Simulation summary

Calculations on the (001) surface of Li2TiF6 [P4_2/mnm, #136] (LiF2-terminated, with TiF2 beneath, from the bulk band edges) with r2SCAN yield an ionization energy of 8.77 eV. Calculations on the (10-11) surface of Ba3Lu4O9 [R32, #155] (terminated by 2 O, with Ba beneath, from the bulk band edges) with HSE06 yield an ionization energy of 5.58 eV. Calculations on the (100) surface of Ba2YInTe5 [Cmc2_1, #36] (Ba2YInTe5-terminated, with Ba2YInTe5 beneath, from the bulk band edges) with r2SCAN+rVV10 yield an ionization energy of 4.82 eV. Calculations on the (001) surface of RbMgPO4 [Pnma, #62] (O-terminated, with Rb beneath, from the bulk band edges) with r2SCAN yield an ionization energy of 5.66 eV. With r2SCAN, we obtain for the (010) surface of SrNb8O14 [Pbam, #55] (terminated by half a layer of O, with O beneath, from the bulk band edges) an ionization energy of 5.80 eV. Calculations on the (101) surface of CaMnSn [P4/nmm, #129] (Sn-terminated, with Mn beneath, from the bulk band edges) with HSE06 yield an ionization energy of 4.61 eV. With r2SCAN, we obtain for the (001) surface of CaBiO2F [P2_1/m, #11] (Bi-terminated, with O beneath, from the bulk band edges) an ionization energy of 4.72 eV. With HSE06, we obtain for the (100) surface of C3H8Cl5N2NaO2Os [P-1] (ending in Cl (out of H2ClO) over H2O (out of H2ClO) and Cl, from the bulk band edges) an ionization energy of 7.15 eV.